According to r²SCAN + Boltzmann transport with a constant mean free path, ZrNiGa [P-62m] (r2SCAN structure) (remark: not checked against measurements) has a three-axis average of the transverse orbital MR at a field-mean free path product of 100 T nm of 0.56 %, a three-axis average of the transverse orbital MR at a field-mean free path product of 1000 T nm of 34 %, a longitudinal orbital magnetoresistance Δρ/ρ at Bℓ = 100 T nm, averaged over three axes of 0.33 % and a longitudinal orbital magnetoresistance Δρ/ρ at Bℓ = 1000 T nm, averaged over three axes of 19 %.

At the r²SCAN with spin–orbit coupling + Boltzmann transport with a constant mean free path level, CaHg3 [P63/mmc] (r2SCAN structure) (remark: not checked against measurements) shows a three-axis average of the transverse orbital MR at a field-mean free path product of 100 T nm of 3.4 %, a three-axis average of the transverse orbital MR at a field-mean free path product of 1000 T nm of 66 %, a longitudinal orbital magnetoresistance Δρ/ρ at Bℓ = 100 T nm, averaged over three axes of 1.7 % and a longitudinal orbital magnetoresistance Δρ/ρ at Bℓ = 1000 T nm, averaged over three axes of 30 %.

At the HSE06 + Boltzmann transport with a constant mean free path level, SrPtGe3 [I4mm] (r2SCAN structure) (remark: not checked against measurements) shows a three-axis average of the transverse orbital MR at a field-mean free path product of 100 T nm of 1.6 %, a three-axis average of the transverse orbital MR at a field-mean free path product of 1000 T nm of 39 %, a longitudinal orbital magnetoresistance Δρ/ρ at Bℓ = 100 T nm, averaged over three axes of 0.64 % and a longitudinal orbital magnetoresistance Δρ/ρ at Bℓ = 1000 T nm, averaged over three axes of 13 %.

According to r²SCAN with spin–orbit coupling + Boltzmann transport with a constant mean free path, Au4Al [P213] (r2SCAN structure) (remark: not checked against measurements) has a three-axis average of the transverse orbital MR at a field-mean free path product of 100 T nm of 4.6 %, a three-axis average of the transverse orbital MR at a field-mean free path product of 1000 T nm of 100 %, a longitudinal orbital magnetoresistance Δρ/ρ at Bℓ = 100 T nm, averaged over three axes of 2.0 % and a longitudinal orbital magnetoresistance Δρ/ρ at Bℓ = 1000 T nm, averaged over three axes of 24 %.

At the r²SCAN + Boltzmann transport with a constant mean free path level, LaPdIn2 [Cmcm] (r2SCAN structure, axes a < c < b) (remark: not checked against measurements) shows a three-axis average of the transverse orbital MR at a field-mean free path product of 100 T nm of 1.7 %, a three-axis average of the transverse orbital MR at a field-mean free path product of 1000 T nm of 40 %, a longitudinal orbital magnetoresistance Δρ/ρ at Bℓ = 100 T nm, averaged over three axes of 0.85 % and a longitudinal orbital magnetoresistance Δρ/ρ at Bℓ = 1000 T nm, averaged over three axes of 17 %.

At the PBEsol + Boltzmann transport with a constant mean free path level, ZrCuGa [P63/mmc] (r2SCAN structure) (remark: not checked against measurements; the lattice has imaginary phonons at 295 K in one or more functionals) shows a three-axis average of the transverse orbital MR at a field-mean free path product of 100 T nm of 1.8 %, a three-axis average of the transverse orbital MR at a field-mean free path product of 1000 T nm of 35 %, a longitudinal orbital magnetoresistance Δρ/ρ at Bℓ = 100 T nm, averaged over three axes of 1.1 % and a longitudinal orbital magnetoresistance Δρ/ρ at Bℓ = 1000 T nm, averaged over three axes of 18 %.

According to HSE06 + Boltzmann transport with a constant mean free path, Hf2Rh [Fd-3m] (r2SCAN structure) (remark: not checked against measurements) has a three-axis average of the transverse orbital MR at a field-mean free path product of 100 T nm of 2.4 %, a three-axis average of the transverse orbital MR at a field-mean free path product of 1000 T nm of 45 %, a longitudinal orbital magnetoresistance Δρ/ρ at Bℓ = 100 T nm, averaged over three axes of 0.46 % and a longitudinal orbital magnetoresistance Δρ/ρ at Bℓ = 1000 T nm, averaged over three axes of 5.2 %.

At the r²SCAN + Boltzmann transport with a constant mean free path level, δ′-niobium(III) nitride (r2SCAN structure) (remark: not checked against measurements) shows a three-axis average of the transverse orbital MR at a field-mean free path product of 100 T nm of 0.31 %, a three-axis average of the transverse orbital MR at a field-mean free path product of 1000 T nm of 21 %, a longitudinal orbital magnetoresistance Δρ/ρ at Bℓ = 100 T nm, averaged over three axes of 0.016 % and a longitudinal orbital magnetoresistance Δρ/ρ at Bℓ = 1000 T nm, averaged over three axes of 0.69 %.

According to HSE06 + Boltzmann transport with a constant mean free path, Lu2Mo2C3 [C2/m] (r2SCAN structure, axes b < c < a) (remark: not checked against measurements) has a three-axis average of the transverse orbital MR at a field-mean free path product of 100 T nm of 1.7 %, a three-axis average of the transverse orbital MR at a field-mean free path product of 1000 T nm of 57 %, a longitudinal orbital magnetoresistance Δρ/ρ at Bℓ = 100 T nm, averaged over three axes of 0.78 % and a longitudinal orbital magnetoresistance Δρ/ρ at Bℓ = 1000 T nm, averaged over three axes of 26 %.

According to r²SCAN with spin–orbit coupling + Boltzmann transport with a constant mean free path, Ba3Cd2As4 [C2/m] (r2SCAN structure, axes b < c < a) (remark: not checked against measurements; without dispersion, so weakly bound layers or chains may lie too far apart; its Fermi surface is small, so slight doping could change this greatly; it has a gap, or nearly one, in some functional, so may be no metal) has a three-axis average of the transverse orbital MR at a field-mean free path product of 100 T nm of 7.0 %, a three-axis average of the transverse orbital MR at a field-mean free path product of 1000 T nm of 170 %, a longitudinal orbital magnetoresistance Δρ/ρ at Bℓ = 100 T nm, averaged over three axes of 3.6 % and a longitudinal orbital magnetoresistance Δρ/ρ at Bℓ = 1000 T nm, averaged over three axes of 40 %.

According to HSE06 + Boltzmann transport with a constant mean free path, Ca2MgPd2 [Immm] (r2SCAN structure, axes a < b < c) (remark: not checked against measurements) has a three-axis average of the transverse orbital MR at a field-mean free path product of 100 T nm of 1.4 %, a three-axis average of the transverse orbital MR at a field-mean free path product of 1000 T nm of 33 %, a longitudinal orbital magnetoresistance Δρ/ρ at Bℓ = 100 T nm, averaged over three axes of 0.78 % and a longitudinal orbital magnetoresistance Δρ/ρ at Bℓ = 1000 T nm, averaged over three axes of 14 %.

According to r²SCAN with spin–orbit coupling + Boltzmann transport with a constant mean free path, PdSbTe [P213] (r2SCAN structure) (remark: not checked against measurements) has a three-axis average of the transverse orbital MR at a field-mean free path product of 100 T nm of 1.9 %, a three-axis average of the transverse orbital MR at a field-mean free path product of 1000 T nm of 56 %, a longitudinal orbital magnetoresistance Δρ/ρ at Bℓ = 100 T nm, averaged over three axes of 0.86 % and a longitudinal orbital magnetoresistance Δρ/ρ at Bℓ = 1000 T nm, averaged over three axes of 23 %.

At the r²SCAN + Boltzmann transport with a constant mean free path level, LuAlSi [Cmcm] (r2SCAN structure, axes a < c < b) (remark: not checked against measurements) shows a three-axis average of the transverse orbital MR at a field-mean free path product of 100 T nm of 1.2 %, a three-axis average of the transverse orbital MR at a field-mean free path product of 1000 T nm of 38 %, a longitudinal orbital magnetoresistance Δρ/ρ at Bℓ = 100 T nm, averaged over three axes of 0.45 % and a longitudinal orbital magnetoresistance Δρ/ρ at Bℓ = 1000 T nm, averaged over three axes of 16 %.

At the LAK + Boltzmann transport with a constant mean free path level, Ru2Al3 [I4/mmm] (r2SCAN structure) (remark: not checked against measurements) shows a three-axis average of the transverse orbital MR at a field-mean free path product of 100 T nm of 0.68 %, a three-axis average of the transverse orbital MR at a field-mean free path product of 1000 T nm of 25 %, a longitudinal orbital magnetoresistance Δρ/ρ at Bℓ = 100 T nm, averaged over three axes of 0.14 % and a longitudinal orbital magnetoresistance Δρ/ρ at Bℓ = 1000 T nm, averaged over three axes of 7.1 %.

According to r²SCAN + Boltzmann transport with a constant mean free path, NiCuSb2 [P-3m1] (r2SCAN structure) (remark: not checked against measurements) has a three-axis average of the transverse orbital MR at a field-mean free path product of 100 T nm of 1.2 %, a three-axis average of the transverse orbital MR at a field-mean free path product of 1000 T nm of 34 %, a longitudinal orbital magnetoresistance Δρ/ρ at Bℓ = 100 T nm, averaged over three axes of 0.73 % and a longitudinal orbital magnetoresistance Δρ/ρ at Bℓ = 1000 T nm, averaged over three axes of 20 %.

According to LAK + Boltzmann transport with a constant mean free path, Td-niobium iridium tetratelluride (r2SCAN structure, axes a < b < c) (remark: not checked against measurements; without dispersion, so weakly bound layers or chains may lie too far apart; its Fermi surface is small, so slight doping could change this greatly) has a three-axis average of the transverse orbital MR at a field-mean free path product of 100 T nm of 5.0 %, a three-axis average of the transverse orbital MR at a field-mean free path product of 1000 T nm of 140 %, a longitudinal orbital magnetoresistance Δρ/ρ at Bℓ = 100 T nm, averaged over three axes of 1.7 % and a longitudinal orbital magnetoresistance Δρ/ρ at Bℓ = 1000 T nm, averaged over three axes of 11 %.

According to LAK + Boltzmann transport with a constant mean free path, lanthanum platinum borocarbide [I4/mmm] (r2SCAN structure) (remark: not checked against measurements) has a three-axis average of the transverse orbital MR at a field-mean free path product of 100 T nm of 1.6 %, a three-axis average of the transverse orbital MR at a field-mean free path product of 1000 T nm of 32 %, a longitudinal orbital magnetoresistance Δρ/ρ at Bℓ = 100 T nm, averaged over three axes of 0.70 % and a longitudinal orbital magnetoresistance Δρ/ρ at Bℓ = 1000 T nm, averaged over three axes of 20 %.

At the HSE06 + Boltzmann transport with a constant mean free path level, Heusler ScCu2Ga (r2SCAN structure) (remark: not checked against measurements) shows a three-axis average of the transverse orbital MR at a field-mean free path product of 100 T nm of 0.88 %, a three-axis average of the transverse orbital MR at a field-mean free path product of 1000 T nm of 44 %, a longitudinal orbital magnetoresistance Δρ/ρ at Bℓ = 100 T nm, averaged over three axes of 0.35 % and a longitudinal orbital magnetoresistance Δρ/ρ at Bℓ = 1000 T nm, averaged over three axes of 6.1 %.

According to r²SCAN + Boltzmann transport with a constant mean free path, SrNi4Sn2 [I4/mcm] (r2SCAN structure) (remark: not checked against measurements) has a three-axis average of the transverse orbital MR at a field-mean free path product of 100 T nm of 3.6 %, a three-axis average of the transverse orbital MR at a field-mean free path product of 1000 T nm of 56 %, a longitudinal orbital magnetoresistance Δρ/ρ at Bℓ = 100 T nm, averaged over three axes of 1.7 % and a longitudinal orbital magnetoresistance Δρ/ρ at Bℓ = 1000 T nm, averaged over three axes of 26 %.

At the r²SCAN + Boltzmann transport with a constant mean free path level, ZrCd [P4/nmm] (r2SCAN structure) (remark: not checked against measurements) shows a three-axis average of the transverse orbital MR at a field-mean free path product of 100 T nm of 1.2 %, a three-axis average of the transverse orbital MR at a field-mean free path product of 1000 T nm of 45 %, a longitudinal orbital magnetoresistance Δρ/ρ at Bℓ = 100 T nm, averaged over three axes of 0.66 % and a longitudinal orbital magnetoresistance Δρ/ρ at Bℓ = 1000 T nm, averaged over three axes of 18 %.

At the HSE06 + Boltzmann transport with a constant mean free path level, C49 titanium disilicide [Cmcm] (r2SCAN structure, axes a < c < b) (remark: not checked against measurements) shows a three-axis average of the transverse orbital MR at a field-mean free path product of 100 T nm of 2.5 %, a three-axis average of the transverse orbital MR at a field-mean free path product of 1000 T nm of 61 %, a longitudinal orbital magnetoresistance Δρ/ρ at Bℓ = 100 T nm, averaged over three axes of 1.6 % and a longitudinal orbital magnetoresistance Δρ/ρ at Bℓ = 1000 T nm, averaged over three axes of 31 %.

According to r²SCAN + Boltzmann transport with a constant mean free path, Pd5GaP [P4/mmm] (r2SCAN structure) (remark: not checked against measurements; the lattice has imaginary phonons at 295 K in one or more functionals) has a three-axis average of the transverse orbital MR at a field-mean free path product of 100 T nm of 0.84 %, a three-axis average of the transverse orbital MR at a field-mean free path product of 1000 T nm of 36 %, a longitudinal orbital magnetoresistance Δρ/ρ at Bℓ = 100 T nm, averaged over three axes of 0.22 % and a longitudinal orbital magnetoresistance Δρ/ρ at Bℓ = 1000 T nm, averaged over three axes of 8.5 %.

According to r²SCAN with spin–orbit coupling + Boltzmann transport with a constant mean free path, LaCoAl4 [Pmma] (r2SCAN structure, axes b < c < a) (remark: not checked against measurements) has a three-axis average of the transverse orbital MR at a field-mean free path product of 100 T nm of 3.5 %, a three-axis average of the transverse orbital MR at a field-mean free path product of 1000 T nm of 86 %, a longitudinal orbital magnetoresistance Δρ/ρ at Bℓ = 100 T nm, averaged over three axes of 0.83 % and a longitudinal orbital magnetoresistance Δρ/ρ at Bℓ = 1000 T nm, averaged over three axes of 8.6 %.

At the PBEsol + Boltzmann transport with a constant mean free path level, CaPtGe2 [Immm] (r2SCAN structure, axes a < b < c) (remark: not checked against measurements) shows a three-axis average of the transverse orbital MR at a field-mean free path product of 100 T nm of 2.7 %, a three-axis average of the transverse orbital MR at a field-mean free path product of 1000 T nm of 60 %, a longitudinal orbital magnetoresistance Δρ/ρ at Bℓ = 100 T nm, averaged over three axes of 1.4 % and a longitudinal orbital magnetoresistance Δρ/ρ at Bℓ = 1000 T nm, averaged over three axes of 27 %.